Calculated properties

* Cm2GeCl2 [No. 164]: r2SCAN+rVV10 field gradient Vzz (Ge) -1.16 ×10²¹ V/m², field gradient's asymmetry (Ge) 0.23, quadrupole coupling size (Ge) 5.48 MHz, highest NQR line (Ge) 0.910 MHz, field gradient Vzz (Cl) -1.93 ×10²¹ V/m², field gradient's asymmetry (Cl) 0.05